Computed values

Within evGW0@r2SCAN, Ba3PbO5 (space group P-43m) is found to have a calculated minimum direct band gap of 1.909 eV. Ba2Cd2AsSbF2 (space group #99) was studied in MGGAC, where its calculated bandgap energy equals 1.42 eV. Within r2SCANh, Pb2Zn2SeTe3 (space group #115) (at 1.5 GPa) is found to have a calculated bandgap energy of 0.45 eV. Fe5Si (space group #164) was studied in PBEsol (remark: without LO-TO splitting), where its highest phonon wavenumber at q = 0 (without LO–TO splitting) equals 355 cm⁻¹. Li5MnPt6 (space group #71) (no spin) was studied in HSE06, where its D(E) averaged from about 0.4 eV below to about 0.4 eV above EF equals 0.287 states/eV per atom. In5CuSe6S2 (space group R3m) was studied in PET-MAD-S 1.6 (machine-learned potential), where its compression modulus equals 63 GPa. Within PBEsol, NbGe2 (space group #139) is found to have a cell volume per atom of 15.9 Å³/atom. Within r2SCAN, Pb4CdS3Se2 (space group #160) (remark: doubtful) is found to have an average electron effective mass of 0.18 m_0. Within MGGAC, GaAl2As3 (space group P3m1) is found to have a calculated minimum direct band gap of 2.469 eV. Within r2SCAN, CrAg3 (space group #221) is found to have a magnetic moment per atom of 1.16 μB/atom. MnRh5Cu2 (space group #139) (-0.8% biaxial strain in the (100) plane) was studied in PBEsol, where its magnetic moment per atom equals 0.22 μB/atom. CaMn2C2 (space group #70) (spins ferromagnetic) was studied in PBEsol, where its cell volume per atom equals 11.3 Å³/atom.